Computed values

1. cubic Al₇GaLa₈O₂₄ (No. 221), (2 1 0) surface: r²SCAN (remark: may be polar) specific surface energy 2.05 J m⁻²
2. BeSnP2 (I-42d), (101) surface: r²SCAN specific surface energy 0.97 J m⁻²
3. monoclinic YBiFe₆B₈O₂₄ (No. 3), (1 0 0) surface: r²SCAN+U specific surface energy 0.83 J m⁻²
4. monoclinic W₁₈FeZn₁₇N₃₆ (No. 12), (2 0 1) surface: r²SCAN (remark: perhaps lowered by a distortion) specific surface energy 2.30 J m⁻²
5. Lu3Fe7Co2 (R-3m), (0001) surface: r²SCAN specific surface energy 2.00 J m⁻²
6. monoclinic Cd₇Mg₁₆GeTe₈Se₁₆ (No. 6), (1 2 1̄) surface: r²SCAN specific surface energy 0.37 J m⁻²
7. orthorhombic Al₂AuTh (No. 63), (0 1 0) surface: r²SCAN specific surface energy 1.00 J m⁻²
8. tetragonal Al₂CuTc (No. 123), (1 0 0) surface: r²SCAN specific surface energy 2.06 J m⁻²